Calculated properties

DFT-HSE06 run on Sr₂ZnO₂I₂, point defect N_O in a sheet, 1 out of 8 (remark: doubtful) finished: calculated largest spacing between adjacent energy levels near the Fermi level = 1.450 eV, calculated E_LUMO − E_HOMO = 1.306 eV, total spin moment per cell = 1 μB, maximum site-projected spin moment = 0.572 μB
DFT-r2SCAN run on hafnium tantalum niobium germanide Hf₂TaNbGe₂ (Immm) finished: cell length a = 3.827 angstrom, lattice constant b = 3.875 angstrom, lattice parameter c = 14.75 angstrom
DFT (LDA) run on Mg₂SSe (Pmmn), (010) facet, 5.3 Å thin film (remark: doubtful: it includes the strain energy of another functional's geometry) finished: surface energy γ = 0.5 J/m²
DFT (LDA) run on intermetallic NbGa (I4₁/amd), (001) facet, 14.8 Å thin film finished: calculated bandgap energy = 0.0 eV
PET-MAD-S 1.6 (machine-learned potential) run on intermetallic Ag₄Cu (Cmcm) finished: volume = 16 A^3/atom
HSE12s run on NbNi2Sn (Fm-3m), (110) surface, 13.0 Å film finished: calculated bandgap energy = 0.0 eV; vs observed: bulk NbNi2Sn (Heusler, Fm-3m): band gap 0 eV (a metal, no gap)
DFT-PBEsol run on MgCd₃S₃Se (P3m1), (112̄0) facet, 10.4 Å thin film finished: ionisation energy = 6.0 eV
PET-OMAD-S (machine-learned potential) run on Ta₂InSe₂S₂ (Imm2) finished: volume = 22 A^3/atom
HISS run on orthorhombic LaS₂, point defect O_S (site 2 of 3), 1 out of 32 finished: calculated largest spacing between adjacent energy levels near the Fermi level = 1.619 eV, calculated E_LUMO − E_HOMO = 1.619 eV
DFT-r2SCAN run on uranium vanadium carbide UVC₂ (Pnma), (100) facet, 8.3 Å thin film (remark: doubtful: the cell isn't fully relaxed) finished: surface energy γ = 3.1 J/m²
DFT-r2SCAN run on Ca₂Ag₃AuSi₂S₈ (P2) finished: density = 4.396 g/cm³, average nearest-neighbor distance ⟨d_NN⟩ = 2.310 angstrom, cell length a = 6.793 angstrom, lattice constant b = 7.120 angstrom, lattice parameter c = 7.155 angstrom, conventional unit cell angle β = 94.35 °
DFT-r2SCAN run on intermetallic Zn₂Al₃ (P3̄m1), point defect Bᵢ⁰, Al-rich case, periodic cell with 35 atoms finished: formation energy = 0.6 eV
MACE-MPA-0 (machine-learned potential) run on SbN₂Te₂ (P1̄), point defect V_Sb⁰, 35-atom host supercell, chemical potentials taken from the elemental phases (remark: doubtful: it includes the strain energy of another functional's geometry) finished: formation energy = 0.3 eV
DFT-PBEsol run on Li₂CO₃ (P6₃/mcm), point defect V_C⁰, 36-atom host supercell, chemical potentials taken from the elemental phases finished: formation energy = 6.2 eV
DFT-HSE06 run on intermetallic CoNi₃Al₃ (Imm2) finished: calculated bandgap energy = 0.0 eV
DFT (LDA) run on Sc₄SbTe₄ (C2/m) (remark: doubtful: it includes the strain energy of another functional's geometry) finished: formation energy per atom = -1.3 eV atom⁻¹
SOGGA11 run on Sc4ZnN3 (P63/mmc) (remark: doubtful: it includes the strain energy of another functional's geometry) finished: formation energy per atom = -1.4 eV atom⁻¹
r2SCAN-L run on copper titanium telluride Cu₂TiTe₃, point defect I_Te (next to 3 Cu and 2 Ti) in a sheet, x_I = 5.56% (remark: doubtful) finished: electron work function = 4.2 eV
DFT-HSE06 run on K₂Po (Fm3̄m) finished: calculated largest spacing between adjacent energy levels near the Fermi level = 2.356 eV, calculated E_LUMO − E_HOMO = 2.356 eV
DFT (LDA) run on gallium aluminum arsenide Ga₂Al₃As₅ (C2), point defect V_Al⁰ (site 1 of 2), 40 atoms per supercell (remark: doubtful: the moment doesn't fit the electron count, so bands are partly filled on this k-mesh) finished: total spin moment per cell = 0.778 μB, maximum site-projected spin moment = 0.137 μB
r2SCAN+D3(BJ) run on RhTe₆Br₃ (R3̄c), point defect Se_Br, 1 out of 12 finished: total spin moment per cell = 1 μB, maximum site-projected spin moment = 0.156 μB
TASK run on glaserite-type Rb₃NaRu₂O₈, point defect Naᵢ⁰, 28 atoms per supercell finished: total spin moment per cell = 7 μB, maximum site-projected spin moment = 1.135 μB
DFT (LDA) run on scandium carbide Sc₂C (R3̄m), (101̄1) facet, 14.1 Å thin film (remark: doubtful: it includes the strain energy of another functional's geometry) finished: surface energy γ = 1.7 J/m²
DFT-HSE06 run on orthorhombic AgInS₂, (100) facet, 10.5 Å thin film finished: ionisation energy = 6.3 eV
DFT-PBEsol run on intermetallic Pt₅Zn (P4/mmm), (110) facet, 9.7 Å thin film finished: electron work function = 5.6 eV
HISS run on intermetallic Ag₇Cu₂ (R3̄), (101̄1) facet, 8.3 Å thin film finished: electron work function = 4.0 eV
sX-LDA run on cadmium mercury sulfide CdHgS₂, (100) slab, t_film ≈ 10 Å, surface ∥ parent {110}_cubic finished: conduction band minimum below the vacuum level = 4.8 eV
HSE12s run on La2Ir4InGa3 (P-4m2), Ru substituting for Ir (site 1 of 3), 12.5% Ru finished: density of states N(E) averaged over approximately E_F ± 0.4 eV = 0.382 states/eV per atom
N12 run on magnesium copper vanadium oxide MgCuVO₄ (Cmcm) finished: calculated largest spacing between adjacent energy levels near the Fermi level = 1.284 eV, calculated E_LUMO − E_HOMO = 1.284 eV
DFT-PBEsol run on NpAsTe (P4/nmm), (100) surface, 4.1 Å film finished: average nearest-neighbor distance ⟨d_NN⟩ = 2.809 angstrom, film thickness t from the outermost nuclear positions = 3.672 angstrom, minimum distance between any two atoms = 2.536 angstrom
DFT (LDA) run on gold indium germanide Au₈In₂Ge (Immm), (001) facet, 5.9 Å thin film (remark: doubtful) finished: density of states N(E) averaged over approximately E_F ± 0.2 eV = 0.331 states/eV per atom
MACE-MPA-0 (machine-learned potential) run on MnRuNiGa (F-43m) finished: formation energy per atom = -0.2 eV atom⁻¹